DFT results

Formula  Symmetry  Case  Functional  Remark  Result
copper zinc gallium sulfide CuZnGaS3  I212121  -  r²SCAN  the crystal is unstable  exothermicity of the O2 uptake reaction 4.08 eV per molecule
barium tungsten sulfide BaWS4  I41/a  -  r2SCAN+rVV10  the crystal is unstable  exothermicity of the O2 uptake reaction 6.70 eV per molecule
copper indium selenide CuInSe2  P3m1  -  r2SCAN+rVV10  the crystal is unstable  exothermicity of the O2 uptake reaction 4.58 eV per molecule
RbPoO3  Pm-3m  -  r²SCAN  -  exothermicity of the O2 uptake reaction 0.01 eV per molecule; gravimetric O2 uptake in the first step 14.0 %
ZnWS4  I-4  -  r2SCAN+rVV10  the crystal is unstable  exothermicity of the O2 uptake reaction 5.38 eV per molecule
lithium yttrium vanadium oxide LiYVO4  Cmcm  species: O2  r²SCAN  -  exothermicity of the O2 uptake reaction 6.40 eV per molecule; gravimetric O2 uptake in the first step 3.8 %
LiCuIn2Te4  Pc  -  r2SCAN+rVV10  the crystal is unstable  exothermicity of the O2 uptake reaction 5.10 eV per molecule
silver copper vanadium telluride Ag2CuVTe4  P-42m  -  r2SCAN+rVV10  the crystal is unstable  exothermicity of the O2 uptake reaction 7.84 eV per molecule
MoS4  Pm  -  r2SCAN+rVV10  the crystal is unstable  exothermicity of the O2 uptake reaction 3.74 eV per molecule
barium germanide Ba2Ge  Pnma  species: O2  r²SCAN  -  exothermicity of the O2 uptake reaction 10.37 eV per molecule; gravimetric O2 uptake in the first step 2.3 %
manganese titanium nitride MnTiN2  Pna21  -  r²SCAN  the crystal is unstable  exothermicity of the O2 uptake reaction 8.79 eV per molecule
zinc titanium nitride ZnTiN2  P-4m2  -  r²SCAN  the crystal is unstable  exothermicity of the O2 uptake reaction 6.10 eV per molecule